Calculated properties

| crystal | case | method | remark | harmonic wavenumber of the lowest mode in the band [cm^-1] | harmonic frequency ω of the band's highest-frequency mode [cm^-1] |
|---|---|---|---|---|---|
| α-cristobalite SiO₂(101) surface with 2.4 trimethylsiloxy and 2.4 OH groups per nm² | band of the rock of CH3 bonded to Si (mixed with the antisymmetric Si-C stretch of CH3 bonded to Si; skeletal bend at Si bonded to three C and O; the 2nd highest in wavenumber of 3 such; 8 modes per cell), 1.6 nm² cell | r2SCAN+rVV10 | such values missed their lab check in r2SCAN+rVV10; one of several forms of this termination | 758 | 777 |
| (OH + H)/Ge(100)-(2×1) with one pair on every dimer and all pairs oriented alike along the row | band of the bend of GeH bonded to three Ge (6 modes per cell) at the reacting site after the step O-H* + HfCl4 → O-HfCl3* + HCl, 1.3 nm² cell | r2SCAN+rVV10 | the product may have lower forms | 528 | 568 |
| β-Si3N4(10-10) with 4.5 NH2 and 4.5 NH per nm² | band of the Si-N stretch of NH2 bonded to Si (mixed with the motion of the slab's own bonds; 3 modes per cell), 1.3 nm² cell | r2SCAN+rVV10 | such values missed their lab check in r2SCAN+rVV10 | 846 | 866 |
| otherwise H-covered Si(110) | band of the Si-H stretch of SiH bonded to three Si (2 modes per cell) at the reacting site after the step SiH2Cl* → SiH* + HCl(g) (at two bonded surface atoms (Si-SiH2Cl and Si-H)), 1.3 nm² cell | r2SCAN+rVV10 | the product may have lower forms | 2138 | 2167 |
| hydroxylated α-Al2O3(0001), with 15.3 bridging OH per nm² | band of the bend of OH bonded to two Al (the lower in wavenumber of 2 such; 5 modes per cell), 1.4 nm² cell | r2SCAN+rVV10 | such values missed their lab check in r2SCAN+rVV10 | 726 | 769 |
| fluorinated monoclinic HfO2(-111), with 18.3 F per nm² | band of the Hf-F stretch of F bonded to three Hf (mixed with the skeletal bend at Hf bonded to five F and four O; skeletal bend at Hf bonded to four F and three O; 5 modes per cell), 1.3 nm² cell | r2SCAN+rVV10 | such values missed their lab check in r2SCAN+rVV10; less sure, as it couples to atoms that were held | 361 | 384 |